{"formula": "ScSmSi", "sg": "I4/mmm, #139", "case": "-1.2% biaxial strain in the (100) plane", "xc": "PBEsol", "density of states within about 0.2 eV of the Fermi level [states/eV per atom]": 3.878, "spin polarisation near the Fermi level [%]": 90.48, "largest spin moment on one atom [μB]": 5.467, "energy relative to the unstrained cell [meV/atom]": 1.612, "mean in-plane stress, positive in tension [GPa]": -1.369}
{"formula": "B3N", "sg": "Cmmm, #65", "xc": "HSE06", "remark": "doubtful: it includes the strain energy of another functional's geometry", "formation energy [eV/atom]": 0.57}
{"formula": "Ga2Ni3Sc", "sg": "P6_3/mmc, #194", "case": "-3% uniaxial strain along [0001]", "xc": "PET-OMat-S (machine-learned potential)", "energy relative to the unstrained cell [meV/atom]": 5.931, "uniaxial stress, positive in tension [GPa]": -4.700}
{"formula": "In2RuNiLa", "sg": "P4/nmm, #129", "xc": "PET-OMat-S (machine-learned potential)", "formation energy [eV/atom]": -0.23}
{"formula": "RhFeTi4", "sg": "P4/mmm, #123", "case": "-1% uniaxial strain along [110]", "xc": "LDA", "calculated band gap [eV]": 0.00}
{"formula": "CsLaSeTe", "sg": "R3m, #160", "xc": "PET-OMat-S (machine-learned potential)", "bulk modulus [GPa]": 27}
{"formula": "W2Sc2BC2", "sg": "P1, #1", "case": "+1.6% biaxial strain in the (001) plane", "xc": "r²SCAN", "longest distance from C to its first shell of neighbours [Å]": 2.382, "strain normal to the (001) plane [%]": -0.656}
{"formula": "Ti2Zr2S7Se", "sg": "Cm, #8", "xc": "r²SCAN", "mean distance from the Ti site to its 6 nearest neighbours [Å]": 2.463}